First-principles data

We ran Stillinger-Weber (force field) on Cd2HgSeTe2 in P3m1, trigonal and found that its minimum optical phonon frequency ω_min at the Γ point (imaginary modes negative) is 40.25 1/cm.

When Cu2P2Zr in P-3m1, trigonal is calculated with DFT (LDA), the minimum optical phonon frequency ω_min at the Γ point (imaginary modes negative) is 111.6 1/cm.

When LaPdYZn in F-43m, cubic is calculated with DFT-HSE06, the minimum optical phonon frequency ω_min at the Γ point (imaginary modes negative) is 42.25 1/cm.

When BeOsSi in I4mm is calculated with DFT-PBEsol, the minimum optical phonon frequency ω_min at the Γ point (imaginary modes negative) is 284.7 1/cm, the ε∞ (isotropic average) is 15.81 and the orientationally averaged refractive index in the long-wavelength limit is 3.977.